Computed values

| Compound | Case | Functional | Remark | C_Q(¹¹⁵In) [MHz] | Quadrupolar asymmetry |
|---|---|---|---|---|---|
| non-crystalline InGaZnO4 | In atom (neighbours O at 1.98, 2.26, 2.35, 2.39 and 2.51 Å; H at 1.79 Å; nearest metal Ga at 3.10 Å; 1.79 Å from the defect) at an O vacancy holding two H (charge +2; as one H on metal and a hydroxyl; the missing O was bonded to 3 In and 1 Zn; nearest metals In at 2.0 Å, In at 2.3 Å, In at 2.4 Å, Zn at 2.4 Å and Zn at 3.0 Å) | HSE06 on r2SCAN geometries | such values missed their lab check, which had only other elements; a learned potential made the glass | -554 | 0.28 |